Computed values

With PBEsol+D3(BJ), we obtain for tetragonal lithium copper gallium sulfide LiCuGa<sub>2</sub>S<sub>4</sub> [#82] a calculated bandgap energy of 1.57 eV.
With DFT-PBEsol, we obtain for orthorhombic Mg-Sc-Co-Ni compound MgScCo<sub>2</sub>Ni<sub>2</sub> [#44] a bulk modulus of 150 GPa.
With DFT-r2SCAN, we obtain for orthorhombic vanadium tungsten nitride VW<sub>3</sub>N<sub>4</sub> [#38] (on the lattice of TaW3N4) a room-temperature resistivity of 33.0 μΩ·cm.
With DFT-PBEsol, we obtain for Ta5Au [Cmmm] a frequency of the lowest Γ-point optical mode (negative values denote imaginary frequencies) of 79.22 cm^-1.
Calculations on A15 V3Ir [Pm-3n] (+3% uniaxial strain along [001]) with DFT (LDA) yield a density of states within about 0.2 eV of the Fermi energy of 0.687 states/eV per atom, an elastic strain energy of 14.80 meV/atom and a uniaxial tensile stress (negative in compression) of 11.58 GPa.
With DFT-r2SCAN, we obtain for trigonal cesium hafnium bromide Cs<sub>2</sub>HfBr<sub>6</sub> [#164] a cell volume per atom of 36.3 Å³/atom.
With DFT-HSE06, we obtain for orthorhombic Ge<sub>2</sub>Pb<sub>3</sub>Si [#44] a calculated bandgap energy of 0.00 eV.
Calculations on HfTiNiSi3 [Amm2] with DFT-PBEsol yield a formation enthalpy of -0.58 eV atom⁻¹.